Calculated properties

sodium zinc tin germanide (Na2ZnSnGe4) (Cc) by r2SCAN => calculated band gap Eg 0.69 eV
Hf3Ag intermetallic (Pm-3m), (111) face by r2SCAN => work function 4.03 eV
Be3PoTe2 (P3m1), temperature: 300 by Boltzmann equation in PET-MAD, on a structure that the potential relaxed and DFT didn't => MLIP-BTE fraction of phonon thermal conductivity arising from intermode tunneling at 300 K 0.29 %, τ_4ph⁻¹/τ_tot⁻¹ for heat-carrying phonons at T = 300 K (machine-learned potential, Boltzmann equation) 10.8 %, phonon mean-free-path at a normalised accumulated thermal conductivity of 0.5 at 300 K (Peierls–Boltzmann equation, ML interatomic potential) 137.4 nm, κph(300 K) along a from Boltzmann transport with a machine-learned force field 44.45 W/mK, lattice thermal conductivity κb at 300 K from BTE calculations with an ML potential 44.45 W/mK, c-axis phonon thermal conductivity κph at T = 300 K (Boltzmann transport equation, MLFF) 28.09 W/mK
BeAl2Si3O10 (P-1) by r2SCAN => formation energy per atom -2.97 eV/atom
AgInS2 (R-3m) by r2SCAN => D_calc 5.97 g cm⁻³, energy relative to the most stable decomposition products 44 meV per atom, E_coh 3.33 eV/atom [experiment: AgInS2 (chalcopyrite, I-42d): density 5 g/cm³ (low-temperature form)]
Na6BP(PO4)2 (Imm2) by r2SCAN => calculated Kane energy at the minimum direct band gap 2.01 eV
hafnium sulfide (HfS3) (P21/m) by r2SCAN+rVV10 => energy separation to the next conduction band at the CBM 0.79 eV, smallest energy separation to the next band among states near the valence band maximum 0.01 eV, hole effective mass in the lightest direction 0.41 m_0, largest principal effective mass of holes 4.96 m_0, magnitude of the exchange splitting of the valence band edge 0.00 eV, energy separation between the highest and second-highest valence bands at the VBM k-point 0.22 eV
Hf2(CN2)F6 (I222) by r2SCANh => static εr 12.0
Li2PtIn intermetallic (F-43m), wavelength: 633, thickness: 10 by PBEsol, for the best-conducting or the mean polarisation (remark: above a zero of ε1 at 3.93 eV that is too damped to count) => lowest plasmon energy ħω_p (highest-conductivity or averaged polarization) 12.40 eV
NdCrS3 (Pnma) by r2SCAN => formation energy per atom -1.74 eV/atom
Hf2TiPt3Zn3 intermetallic (Cmcm), (130) face by r2SCAN => work function 4.21 eV
Mg2SeS (P-4m2), temperature: 300 by Boltzmann equation in the hybrid HSE06 => average lattice thermal conductivity at 300 K from the Boltzmann transport equation (HSE06) 20.22 W/mK, smallest principal value of the lattice thermal conductivity tensor at 300 K (HSE06) 17.4 W/mK, ratio of largest to smallest principal lattice thermal conductivity at 300 K from the phonon Boltzmann equation at the HSE06 level 1.25, mean frequency-normalised phonon linewidth at 300 K from HSE06 Boltzmann transport 0.72 %, proportion of lattice thermal conductivity due to interband phonon tunnelling at 300 K (Boltzmann transport, HSE06) 0.40 %